When Si₂GeO₆ (space group Cm) is calculated with HSE06, the energy of mixing from GeO2 and SiO2 in the C2/m structure is 25.79 meV/atom.